DFT results

| crystal | system | functional | remark | result |
|---|---|---|---|---|
| As-doped 2H-MoS2 (P63/mmc) with 1.56% of S sites substituted (5.8×10²⁰ cm⁻³) | bulk layered host at its undoped r2SCAN+rVV10 lattice constants, regularly spaced neutral dopants, without spin-orbit effects | LAK on r2SCAN+rVV10 geometries | the same calculation in HSE06 missed its lab check | computed band gap change of the undoped host at the same hole concentration in a jellium background 0.003 eV; hole effective mass from the plasma frequency (undoped host in jellium, same p) 0.838 mₑ; bare plasma energy of the undoped host with the same number of holes in jellium 0.974 eV |
| HfS2 (P-3m1) with 5.56% of the S sites occupied by Cl (1.7×10²¹ cm⁻³) | bulk layered host at its undoped r2SCAN+rVV10 lattice constants, regularly spaced neutral dopants, without spin-orbit effects | TASK on r2SCAN+rVV10 geometries | the same calculation in HSE06 missed its lab check | computed Eg(charged) − Eg(neutral) for the undoped host with as many extra electrons in jellium 0.007 eV; optical effective mass m*_opt of the dopant-free host with as many extra electrons and a uniform neutralizing background 0.726 mₑ; bare plasma frequency ωp of the dopant-free host with equally many electrons in jellium 1.77 eV |
| Be-doped SiGe (F-43m, 7.3×10²⁰ cm⁻³, 3.12% of Si sites substituted) | long-range-ordered alloy, regularly spaced neutral dopants, constrained to the pristine r2SCAN cell, no SO coupling | LAK on r2SCAN geometries | the same calculation in HSE06 missed its lab check | computed band gap change of the undoped host at the same hole concentration in a jellium background 0.030 eV; hole effective mass from the plasma frequency (undoped host in jellium, same p) 0.365 mₑ; bare plasma energy of the undoped host with the same number of holes in jellium 2.35 eV |
| Zn2SnO4 (P4122) with a 1.56% Cl fraction on the O sublattice (7.7×10²⁰ cm⁻³) | periodic array of neutral dopants, site beside 3 Zn and 1 Sn, at the undoped r2SCAN lattice, no spin-orbit coupling | r²SCAN | the same calculation in HSE06 missed its lab check | computed Eg(charged) − Eg(neutral) for the undoped host with as many extra electrons in jellium -0.010 eV; increase in the optical gap ΔEg,opt (undoped host, equal electron density in jellium) 0.955 eV; optical effective mass m*_opt of the dopant-free host with as many extra electrons and a uniform neutralizing background 0.398 mₑ; bare plasma frequency ωp of the dopant-free host with equally many electrons in jellium 1.63 eV |
| Zn2SnO4 (P4122) with a 3.12% In fraction on the Zn sublattice (7.7×10²⁰ cm⁻³) | charge-neutral periodic doping, site bonded to 6 oxygen atoms, cell fixed to the undoped r2SCAN lattice, dopant site symmetry 2, no spin-orbit interaction | LAK on r2SCAN geometries | the same calculation in HSE06 missed its lab check; another form is close in energy, and other methods may prefer it | computed Eg(charged) − Eg(neutral) for the undoped host with as many extra electrons in jellium -0.004 eV; increase in the optical gap ΔEg,opt (undoped host, equal electron density in jellium) 0.940 eV; optical effective mass m*_opt of the dopant-free host with as many extra electrons and a uniform neutralizing background 0.399 mₑ; bare plasma frequency ωp of the dopant-free host with equally many electrons in jellium 1.63 eV |
| Se-doped cubic BN (F-43m) with 1.56% of the N sites substituted (1.3×10²¹ cm⁻³) | neutral dopants in a periodic supercell, undoped r2SCAN lattice parameters, without SOC | TASK on r2SCAN geometries | the same calculation in HSE06 missed its lab check | computed Eg(charged) − Eg(neutral) for the undoped host with as many extra electrons in jellium -0.031 eV; optical effective mass m*_opt of the dopant-free host with as many extra electrons and a uniform neutralizing background 0.396 mₑ; bare plasma frequency ωp of the dopant-free host with equally many electrons in jellium 2.15 eV |
| Si3Ge in the P-4m2 structure with 2.08% substitution of Si by Zn (7.5×10²⁰ cm⁻³) | long-range-ordered alloy, q = 0 dopant with periodic images, nearest neighbors 2 Si and 2 Ge, r2SCAN lattice of the undoped host, site point group mm2, no SOC | r²SCAN | the same calculation in HSE06 missed its lab check; another form is close in energy, and other methods may prefer it | computed band gap change of the undoped host at the same hole concentration in a jellium background 0.031 eV; hole effective mass from the plasma frequency (undoped host in jellium, same p) 0.376 mₑ; bare plasma energy of the undoped host with the same number of holes in jellium 2.35 eV |
| Sn-substituted InN (P63mc, In-site dopant fraction 2.78%, dopant density 8.9×10²⁰ cm⁻³) | neutral dopants in a periodic supercell, undoped r2SCAN lattice parameters, without SOC | LAK on r2SCAN geometries | the same calculation in HSE06 missed its lab check | computed Eg(charged) − Eg(neutral) for the undoped host with as many extra electrons in jellium -0.018 eV; increase in the optical gap ΔEg,opt (undoped host, equal electron density in jellium) 1.662 eV; optical effective mass m*_opt of the dopant-free host with as many extra electrons and a uniform neutralizing background 0.413 mₑ; bare plasma frequency ωp of the dopant-free host with equally many electrons in jellium 1.72 eV |